First-principles data

Crystal & Space group & System & Theory & V/N [Å^3/atom] \\
\hline
ordered Ba₀.₅Ca₀.₅AuAg & P-3m1 & - & PBEsol & 25 \\
GeSi₂ & I-4m2 & - & GFN1-xTB (tight binding) & 23 \\
CaLaPd & Cmcm & - & SevenNet-l3i5 (machine-learned potential) & 31 \\
ordered Ga₀.₂₅Al₀.₇₅N & P-4m2 & -2.4% biaxial strain in the (001) plane & PBEsol & 10 \\